Computed values

- actinium phosphide in Fm-3m, No. 225: HSEsol E_f -1.67 eV/atom
- sodium nickel scandium oxide (Na4Ni3ScO8) in C2/m, No. 12: DFT-r2SCAN mass density 4.49 g cm⁻³, energy above the convex hull of competing phases 45 meV per atom, cohesion energy 4.60 eV/atom, DOS at E_F 0.06 per eV per atom
- palladium tin antimonide (Pd3Sn7Sb2) in P-3m1, No. 164: DFT-PBE mass density 7.53 g cm⁻³, energy above the convex hull of competing phases 98 meV per atom, cohesion energy 3.41 eV/atom, DOS at E_F 0.53 per eV per atom
- Ni21Ge2B6 in Fm-3m, No. 225: DFT-r2SCAN total magnetic moment per atom 0.05 Bohr magnetons per atom
- Ca3MnO4 in P2/c, double counting: following, kelvin: 600: PBEsol+DMFT at 600 K, paramagnetic DMFT band gap in the paramagnetic phase 4.9 eV, maximum single-axis long-lived local moment of the paramagnetic phase from DMFT 4.9 μB, maximum instantaneous local moment along a single axis (DMFT) 4.88 μB
- palmierite-type Ba3Nb2O8 in R-3m: DFT-HSE06 total magnetic moment per atom 0.00 Bohr magnetons per atom
- NiCl4O4 in C2/m, No. 12: r2SCAN+U E_f -0.25 eV/atom
- RhPSe in P213: r2SCANh computed E_g^dir 2.17 eV, mass density 7.23 g cm⁻³ [experiment: density = 7.26 g/cm³ (pyrite type, 298 K, ordered, X-ray density)]